{"formula": "RbCsSiSeS₂", "sg": "C2/m, #12", "xc": "r2SCAN+rVV10", "theoretical E_g (direct) [eV]": 3.11}
{"formula": "Ni₂SrTeO₆", "sg": "R3, #146", "xc": "r2SCAN+U", "theoretical E_g (direct) [eV]": 2.80, "theoretical SOC-corrected band gap [eV]": 2.62}
{"formula": "VBiSrO₅", "sg": "P-1, #2", "xc": "r2SCAN", "theoretical E_g (direct) [eV]": 3.31, "theoretical SOC-corrected band gap [eV]": 3.09}
{"formula": "MoNpCa₂O₆", "sg": "P2₁/c, #14", "xc": "r2SCAN+U", "theoretical E_g (direct) [eV]": 1.34, "theoretical SOC-corrected band gap [eV]": 1.24}
{"formula": "Tl2CaSnO6", "sg": "R3", "xc": "r2SCAN", "theoretical E_g (direct) [eV]": 1.04, "theoretical SOC-corrected band gap [eV]": 1.01}
{"formula": "Tl2DyBiS4", "sg": "P2/m", "xc": "HSE06", "remark": "4f levels left out", "theoretical E_g (direct) [eV]": 1.74}
{"formula": "MoCoF₆", "sg": "R-3, #148", "xc": "r2SCAN+U", "theoretical E_g (direct) [eV]": 1.55}
{"formula": "CrAlGd₃S₇", "sg": "P1, #1", "xc": "HSE06", "theoretical E_g (direct) [eV]": 1.93}